{"formula": "vitreous Si4O5N2", "case": "reaction Si-O + NH3 → Si-NH2 + H-O of one molecule with one Si-O bond, TS, one typical site with d(Si–O) = 1.62 Å and ∠Si–O–Si = 124° before reaction, attacked Si bound to 3 O + 1 N, leaving O to 2 Si", "xc": "r²SCAN+rVV10", "remark": "a learned potential made the glass; the attacked bond doesn't fully break", "Bader atomic charge Q of the attacked silicon centre [e]": 3.21, "Bader charge on the leaving O atom [e]": -1.50, "Bader charge of the molecule-derived N [e]": -1.58, "q_Bader(transferred H) [e]": 0.66}
{"formula": "ZrTiAs", "sg": "I4/mmm", "case": "r2SCAN-relaxed structure", "xc": "LAK + Boltzmann transport with a constant mean free path", "remark": "the same calculation in r2SCAN missed its lab check; so anisotropic that a polycrystal's value can lie far from the mean", "ordinary RH at 295 K (H ∥ a, low-field limit, negative if electron-like) [×10⁻¹⁰ m³/C]": 11.6, "ordinary part of the weak-field Hall coefficient at 295 K for H//c (RH < 0 if electron-like) [×10⁻¹⁰ m³/C]": 3.11, "direction-averaged ordinary low-field Hall coefficient RH at 295 K (negative for electrons) [×10⁻¹⁰ m³/C]": 8.80}
{"formula": "interstitial carbon at an asymmetric 70° grain boundary in hexagonal close-packed ruthenium, boundary planes (10 -6 -4 1)/(8 -6 -2 -9)", "case": "ML-potential energy ranking 1 of 94 (1 = lowest energy), solute loading 0.99 atoms per nm²", "xc": "DFT-r2SCAN", "minimum C-Ru distance [Å]": 2.03, "q_Bader(C solute) [e]": -0.83, "V_Vor of solute C [Å^3]": 9.7}
{"formula": "FE BaTiO3 (tetragonal, P4mm, (001) orientation) contacted on both sides by TiN(001) electrodes shorted together", "case": "17 cation planes thick, ending in BaO, rock-salt TiN strained to fit the film, abrupt single-domain model", "xc": "r²SCAN+rVV10", "remark": "not checked against measurements; the electrode is strained by up to 6.1%; carriers spilled into the film in r2SCAN+rVV10, so barriers and fields reflect a pinned band edge, not the interface", "out-of-plane electric field in the film (negative when opposite to the polarization) [MV/cm]": 1.4}
{"formula": "AlMe3 adsorbed on AlN(10-10), with one NH2 on each top Al and one H on each top N", "case": "intact molecule, surface coverage 1.08 nm^-2", "xc": "RPBE-D3//r²SCAN+rVV10", "remark": "not checked against measurements", "adsorption energy relative to ½ Al2Me6 [eV]": -0.91}
{"formula": "α-cristobalite SiO2(101) with 4.9 single silanols per nm²", "case": "C atom (in a molecule with no bond to the surface; bonded to 3 H and C) of intact adsorbed MeCHO, coverage 0.61 per nm²", "xc": "r²SCAN on r²SCAN+rVV10 geometries", "remark": "at best metastable, as a reacted form is lower", "Q_Bader of C (ground state) [e]": -0.01, "Bader charge of C with the core hole (hole charge included) [e]": -1.13, "core-hole-induced increase in the adsorbate's Bader electron count (overestimates CT)": 0.07}
{"formula": "B-doped m-Hf0.5Zr0.5O2 (P21/c), 12.5 cat% B, with 3.12% compensating O vacancies", "case": "stress-free, Hf14Zr14B4O62 SQS supercell, one configuration", "xc": "DFT-HSE06", "average clamped static dielectric constant": 16.2, "lowest principal clamped static permittivity ε^S": 14.3, "intermediate principal static dielectric constant at constant strain": 16.5, "greatest principal value of the static relative permittivity tensor at zero strain change": 17.9}
{"formula": "corundum (aluminium oxide)", "case": "Ru interstitial, ground-state structure at each charge state q", "xc": "DFT-r2SCAN", "remark": "the supercell may bias an open shell's anisotropy; not checked against measurements", "rate of change of the formation energy with equibiaxial tensile strain in (001), charge +3, Fermi level at the top of the valence band [meV/%]": -32, "strain coefficient of the formation energy for uniaxial stress along [100], tension positive, charge state q = +3, EF = VBM [meV/%]": -11}
{"formula": "amorphous mixed oxide of indium, gallium and zinc in the atomic proportions 1:3:2", "case": "O atom (bonded to 1 In and 2 Ga; 3.37 Å from the defect) at an O vacancy holding one H (charge -1; as H on metal; the missing O was bonded to 2 In and 1 Ga; nearest metals Ga at 1.8 Å, In at 1.8 Å, In at 2.0 Å, Ga at 3.2 Å and Ga at 3.2 Å)", "xc": "DFT-r2SCAN", "remark": "not checked against measurements; a learned potential made the glass; it may ionize in a larger cell; metals trap two of the electrons, and in HSE06 such forms are almost never as stable as charge +1; without the cell's charged background, about 0.2 eV higher per unit of positive charge; with the core hole its sign may differ", "initial-state O 1s binding energy relative to the average for oxygen in the defect-free film [eV]": 0.05, "change in the atom's initial-state O 1s binding energy on introducing the defect [eV]": -0.34}
{"formula": "amorphous-phase In2O3", "case": "O atom (neighbours In at 2.17 Å (which has 5 O), In at 2.22 Å (5 O), In at 2.28 Å (4 O), In at 2.32 Å (6 O); 3.64 Å from the defect) at an O vacancy (charge 0; the missing O was bonded to 3 In; nearest metals In at 1.5 Å, In at 1.8 Å, In at 3.0 Å, In at 3.6 Å and In at 3.7 Å)", "xc": "DFT-r2SCAN", "remark": "not checked against measurements; a learned potential made the glass; with the core hole its sign may differ", "initial-state O 1s binding energy relative to the average for oxygen in the defect-free film [eV]": 0.58, "change in the atom's initial-state O 1s binding energy on introducing the defect [eV]": -0.23}
{"formula": "4H-carborundum", "sg": "P63mc", "case": "Sc dopant on a Si site, ground-state structure at each charge state q", "xc": "DFT-HSE06", "remark": "not checked against measurements", "Ω_rel at q = 0 [Å^3]": 9.2, "dE_f/dε for biaxial strain in the (001) plane, tension positive, q = 0 [meV/%]": -282, "lowest slope of formation energy vs. tensile strain among defect orientations, uniaxial stress along [100], charge 0 [meV/%]": -118, "highest slope of formation energy vs. tensile strain among defect orientations, uniaxial stress along [100], charge 0 [meV/%]": -108}
{"formula": "CpCo(CO)2/purge/SiH3Cl/purge sequence for thermal CoSi ALD on the Co/Si-terminated CoSi(100) substrate", "case": "doses: 10 Pa for 2 s then 100 Pa for 10 s, with 5 s purges", "xc": "a mean-field microkinetic model on RPBE//rev-vdW-DF2 (worse than guessing on published processes)", "remark": "this model missed its lab check; growth from the precursor alone may be false; the model has no sink for the precursor's carbon, so any that stays limits growth; some by-products' volatility is assumed; no growth of CoSi, with solid SiC favoured; that may be false, as this functional puts deposition too far uphill; not yet steady", "net Co gain per ALD cycle at a substrate temperature of 100 °C [atoms/nm²]": 0.00, "net Si gain per ALD cycle at a substrate temperature of 100 °C [atoms/nm²]": 0.0058}
{"formula": "low-density amorphous InGaZnO4 (5.53 g/cm³)", "case": "In atom (neighbours O at 2.05, 2.07, 2.08, 2.15 and 2.44 Å; nearest metal Zn at 3.00 Å; 4.94 Å from the defect) at an O vacancy (charge +1; the missing O was bonded to 1 In, 1 Ga and 1 Zn; nearest metals Ga at 1.7 Å, Zn at 1.9 Å, In at 2.3 Å, Ga at 2.8 Å and Ga at 3.3 Å)", "xc": "LAK on r²SCAN geometries", "remark": "a learned potential made the glass; this form is never the stable one in HSE06", "spin-up minus spin-down s-electron count in the atomic PAW sphere [electrons]": 0.003, "p component of the local spin magnetization in the PAW sphere [electrons]": 0.004, "on-site d spin population (PAW sphere) [electrons]": 0.001}
{"formula": "SiBr2I2 adsorbate on the silicon-terminated (112) face of tetragonal-phase MoSi2", "xc": "r²SCAN+rVV10//rev-vdW-DF2", "remark": "the same calculation in rev-vdW-DF2 missed its lab check; an adsorbate has partly split", "adsorption energy, with more negative values meaning stronger binding [eV]": -1.74, "ΔE_form (ref. HBr(g), SiH4(g), HI(g), H2(g)) [eV]": -4.67}
{"formula": "V_O + 2 H near the a-Al2O3/a-InGaZnO4 interface", "case": "z = 1.6 Å into amorphous InGaZnO4, with z = 0 at interface 2", "xc": "TASK", "remark": "one site in one model; one charge is only metastable; the glass itself may hold the carrier; the passivant doesn't stay bonded at the defect; the same calculation in HSE06 missed its lab check", "thermodynamic charge-state transition energy (+2/0) measured from the valence band top of amorphous InGaZnO4 [eV]": 2.54}
{"formula": "pair of neutral Mg and Zn atoms in vacuum", "case": "pair potential normalized to the Coulomb repulsion of the bare nuclei, lowest electronic state obtained", "xc": "scalar-relativistic r²SCAN", "remark": "not checked against measurements", "screening function at an interatomic distance of 1.8 Å": 0.00139, "screening function at an interatomic distance of 2 Å": 0.000813, "screening function at an interatomic distance of 2.2 Å": 0.000440, "screening function at an interatomic distance of 2.4 Å": 0.000210, "screening function at an interatomic distance of 2.6 Å": 7.32e-05, "screening function at an interatomic distance of 2.8 Å": -2.45e-06}